Calculated properties

| Formula | Space group | System | Theory | Remark | Result |
|---|---|---|---|---|---|
| vanadium germanide (V7Ge) | #139 | (100) face, 4.2 Å film | vdW-DF2 | - | work function 4.59 eV |
| SnGeSeTe | R3m | - | HISS | - | calculated smallest direct gap 0.495 eV; hole mass (harmonic mean over directions) 0.073 m_e |
| CaCuBi intermetallic | #62 | - | SevenNet-0 (machine-learned potential) | - | formation energy -0.49 eV per atom |
| Ta11Nb intermetallic | #65 | (010) face, 7.0 Å film | PBEsol | - | surface energy 2.64 J/m² |
| Co4PtNi4 intermetallic | #139 | (110) face, 21.2 Å film | r2SCAN | - | net magnetic moment 1.22 μB per atom |
| Mg3Cu8Zn | Cm | Ag substituting for Cu (site 3 of 4), 1 in 24 | PBEsol | - | density of states within about 0.4 eV of the Fermi level 0.371 states/eV per atom |
| Hg3SSeTe | #44 | - | r2SCAN | - | volume 30.3 Å³ per atom |
| Sn3Si3N8 | #5 | - | HSE06 | - | lattice constant a 9.690 Å; lattice constant b 7.004 Å; lattice constant c 6.753 Å |
| TaIrCoAl | P4mm | Hf substituting for Ta, 1 in 8 | HSE06 | - | substitution energy -0.21 eV |
| Y6As3TeS2 | #12 | - | HISS | - | density of states within about 0.4 eV of the Fermi level 0.277 states/eV per atom |
| LaNiIn | P-62m | (10-10) surface, 6.4 Å film | HSE06 | doubtful: it includes the strain energy of another functional's geometry | surface energy 1.09 J/m² |
| monoclinic NbLaO4 | - | substitutional ruthenium on the niobium site (Ru_Nb), 25% Ru | optB88-vdW | - | net spin moment of the cell 1 μB; largest spin moment on one atom 0.608 μB |
| RhLaAsF | #129 | (100) face, 12.0 Å film | MS-B86bl | - | work function 3.37 eV |
| MgCu2In intermetallic | #194 | (10-10) face, 11.3 Å film | PET-OMAD-S (machine-learned potential) | - | surface energy 1.40 J/m² |
| SrS2O6 | - | substitutional chlorine on the sulfur site (Cl_S) in a sheet, 25% Cl | WC | doubtful | calculated widest gap near the Fermi level 2.585 eV |
| SnBe2SiSb3As | #1 | - | HSE06 | - | mean electron effective mass 0.26 electron masses |
| TiNi4Cu intermetallic | #216 | - | HSE06 | - | density of states within about 0.4 eV of the Fermi level 0.425 states/eV per atom |
| tungsten arsenide (WAs) | #109 | (110) face, 3.5 Å film | r²SCAN+rVV10 | - | calculated band gap 0.00 eV |
| Mg2LaInSi | I4mm | Pb substituting for Mg, 1 in 10 | r2SCAN | - | lattice constant a 4.445 Å; lattice constant c 12.31 Å; mean distance from the doped site to its 8 nearest neighbours 3.071 Å; change in volume per atom 1.770 % |
| rock-salt ScS | Fm-3m | Ge substituting for Sc, 1 in 16 | LDA | - | density of states within about 0.4 eV of the Fermi level 0.509 states/eV per atom |
| BaCu4P2 | P2/m | - | r2SCAN | - | lattice constant a 3.961 Å; lattice constant b 4.034 Å; lattice constant c 7.834 Å; density 6.215 g/cm³; mean distance to the nearest neighbour 2.437 Å; mean distance from Ba to its 20 nearest neighbours 3.596 Å |
| lanthanum gallium aluminum oxide (La3GaAl4O12) | #8 | - | r2SCAN | doubtful | hole mass (harmonic mean over directions) 1.411 m_e |
| titanium silver sulfide (Ti3Ag3S8) | #166 | neutral titanium antisite on the silver site (Ti_Ag) (4-fold site), 28-atom cell, from the pure elements | GAM | doubtful: it includes the strain energy of another functional's geometry | formation energy -2.31 eV |
| Sc5Ni2Bi | I4/mcm | neutral Ni vacancy, 32-atom cell | HSE06 | - | density of states within about 0.4 eV of the Fermi level 0.697 states/eV per atom |